## Ba2AgSi3 (barium silver silicide) (space group Fddd, No. 70), (010) surface plane, Ag (out of AgSi2) termination above Si, 2 Si (out of AgSi2), 4 Ba, AgSi2, Si, Si, AgSi2 and 4 Ba
r²SCAN results
surface relaxation Δz of the outer Ag atoms (relative to the slab center, outward positive): -0.45 Å

## intermetallic Li2Sr3(001) (space group P42/mnm, No. 136), half a layer of Sr termination above Li
r²SCAN results
surface relaxation Δz of the outer Sr atoms (relative to the slab center, outward positive): -0.10 Å

## MoPt2Si3 (molybdenum platinum silicide) (space group Pmc21, No. 26), (010) surface plane, Pt termination above Si
r²SCAN results
surface relaxation Δz of the outer Pt atoms (relative to the slab center, outward positive): -0.25 Å

## BaCr2(P2O7)2(01-1) (space group P-1, No. 2), O (out of CrO) termination above Cr (out of CrO) and O
r²SCAN+U results
surface relaxation Δz of the outer O atoms (relative to the slab center, outward positive): -0.04 Å

## intermetallic GdAl(110) (space group Cmcm, No. 63), Gd termination above Al
r²SCAN results
surface relaxation Δz of the outer Gd atoms (relative to the slab center, outward positive): -0.27 Å

## MgSc5N6 (magnesium scandium nitride) (space group C2/m, No. 12), (131) surface plane, MgSc5N6 termination above MgSc5N6
r²SCAN results
surface relaxation Δz of the outer N atoms (relative to the slab center, outward positive): -0.02 Å
surface relaxation Δz of the outer Sc atoms (relative to the slab center, outward positive): -0.05 Å
surface relaxation Δz of the outer Mg atoms (relative to the slab center, outward positive): -0.10 Å

## Sc3Ni2Si3 (space group Cmcm), (100) surface, ending in Sc3Ni2Si3 over Sc3Ni2Si3
r²SCAN results
surface relaxation Δz of the outer Sc atoms (relative to the slab center, outward positive): -0.05 Å
surface relaxation Δz of the outer Ni atoms (relative to the slab center, outward positive): -0.15 Å

## intermetallic YRhGa(001) (space group Pnma, No. 62), Ga termination above Rh
r²SCAN results
surface relaxation Δz of the outer Ga atoms (relative to the slab center, outward positive): -0.14 Å

## CaNi2Si2 (calcium nickel silicide) (space group I4/mmm, No. 139), (101) surface plane, half a layer of Ca termination above Ni
r²SCAN results
surface relaxation Δz of the outer Ca atoms (relative to the slab center, outward positive): -0.12 Å

## intermetallic CaGa4(110) (space group C2/m, No. 12), half a layer of Ca termination above Ga
r²SCAN results
surface relaxation Δz of the outer Ca atoms (relative to the slab center, outward positive): -0.55 Å

## AsTe(110) (space group Fm-3m, No. 225), AsTe termination above AsTe
r²SCAN+rVV10 results
surface relaxation Δz of the outer As atoms (relative to the slab center, outward positive): -0.13 Å
surface relaxation Δz of the outer Te atoms (relative to the slab center, outward positive): -0.08 Å

## Tl2TiF6 (thallium titanium fluoride) (space group P-3m1, No. 164), (01-11) surface plane, 2 F termination above F
r²SCAN results
surface relaxation Δz of the outer F atoms (relative to the slab center, outward positive): -0.05 Å

## intermetallic La7Pd3(10-10) (space group P63mc, No. 186), La termination above 2 La
r²SCAN results
surface relaxation Δz of the outer La atoms (relative to the slab center, outward positive): 0.07 Å

## Sr2Ca2As2O(116) (space group I4/mmm, No. 139), half a layer of Ca termination above As
r²SCAN+rVV10 results
surface relaxation Δz of the outer Ca atoms (relative to the slab center, outward positive): -0.04 Å

## Al2SnTe (aluminum tin telluride) (space group I-42d, No. 122), (110) surface plane, Al2SnTe termination above Al2SnTe
r²SCAN+rVV10 results
surface relaxation Δz of the outer Sn atoms (relative to the slab center, outward positive): 0.51 Å
surface relaxation Δz of the outer Te atoms (relative to the slab center, outward positive): 0.05 Å

## Rb2CdCl4 (space group I4/mmm), (101) surface, ending in half a plane of Cl over Rb
r²SCAN+rVV10 results
surface relaxation Δz of the outer Cl atoms (relative to the slab center, outward positive): 0.09 Å

## Ir(10-11) (space group P63/mmc, No. 194), half a layer of Ir termination above Ir and Ir
r²SCAN results
surface relaxation Δz of the outer Ir atoms (relative to the slab center, outward positive): -0.20 Å

## Y2FeCrO6 (yttrium iron chromium oxide) (space group P21/c, No. 14), (111) surface plane, O termination above 3 O
r²SCAN+U results
surface relaxation Δz of the outer O atoms (relative to the slab center, outward positive): -0.16 Å

## ZrAs (zirconium arsenide) (space group Fm-3m, No. 225), (111) surface plane, half a layer of Zr termination above As
r²SCAN results
surface relaxation Δz of the outer Zr atoms (relative to the slab center, outward positive): -0.50 Å

## tetragonal LaC2 (space group I4/mmm), (110) surface, ending in LaC2 over LaC2
r²SCAN results
surface relaxation Δz of the outer La atoms (relative to the slab center, outward positive): -0.14 Å
surface relaxation Δz of the outer C atoms (relative to the slab center, outward positive): 0.03 Å

## NbOI2(100) (space group C2, No. 5), I termination above I and Nb2O2
r²SCAN+rVV10 results
surface relaxation Δz of the outer I atoms (relative to the slab center, outward positive): 0.02 Å

## La3TlC (lanthanum thallium carbide) (space group Pm-3m, No. 221), (111) surface plane, half a layer of C termination above La3Tl
r²SCAN results
surface relaxation Δz of the outer C atoms (relative to the slab center, outward positive): -2.08 Å

## intermetallic ScPtAl(101) (space group Pnma, No. 62), ScPt termination above Sc
r²SCAN results
surface relaxation Δz of the outer Sc atoms (relative to the slab center, outward positive): -0.14 Å
surface relaxation Δz of the outer Pt atoms (relative to the slab center, outward positive): -0.21 Å

## Rb2Mn(SO4)2·6H2O (space group P21/c), (001) surface, ending in H (out of OH2) over half a plane of H, OH (out of OH2) and 2 O
r²SCAN+U results
surface relaxation Δz of the outer H atoms (relative to the slab center, outward positive): -1.14 Å

## Cu2ZnSiTe2S2(001) (space group C2, No. 5), half a layer of Zn termination above Te
r²SCAN results
surface relaxation Δz of the outer Zn atoms (relative to the slab center, outward positive): -1.56 Å

## B2AsP (space group I-42d), (101) surface, ending in half a plane of B over As
r²SCAN results
surface relaxation Δz of the outer B atoms (relative to the slab center, outward positive): -0.70 Å

## Ba3NiTa2O9 (barium nickel tantalum oxide) (space group P-3m1, No. 164), (01-12) surface plane, half a layer of O termination above Ba
r²SCAN+U results
surface relaxation Δz of the outer O atoms (relative to the slab center, outward positive): 0.40 Å

## SrN2 (strontium nitride) (space group I4/mmm, No. 139), (110) surface plane, SrN2 termination above SrN2
r²SCAN results
surface relaxation Δz of the outer Sr atoms (relative to the slab center, outward positive): -0.09 Å
surface relaxation Δz of the outer N atoms (relative to the slab center, outward positive): 0.00 Å

## NiPdGe (nickel palladium germanide) (space group P4/nmm, No. 129), (100) surface plane, NiPdGe termination above NiPdGe
r²SCAN results
surface relaxation Δz of the outer Ni atoms (relative to the slab center, outward positive): -0.07 Å
surface relaxation Δz of the outer Pd atoms (relative to the slab center, outward positive): -0.26 Å
surface relaxation Δz of the outer Ge atoms (relative to the slab center, outward positive): 0.04 Å

## WNiP2 (tungsten nickel phosphide) (space group P63/mmc, No. 194), (0001) surface plane, half a layer of Ni termination above P
r²SCAN results
surface relaxation Δz of the outer Ni atoms (relative to the slab center, outward positive): -0.26 Å

## HfGeTe (space group P4/nmm), (001) surface, ending in Te over Hf
r²SCAN results
surface relaxation Δz of the outer Te atoms (relative to the slab center, outward positive): -0.02 Å

## MgZnSe2 (space group Pmn21), (010) surface, ending in ZnSe over MgSe
r²SCAN+rVV10 results
surface relaxation Δz of the outer Zn atoms (relative to the slab center, outward positive): -0.50 Å
surface relaxation Δz of the outer Se atoms (relative to the slab center, outward positive): 0.14 Å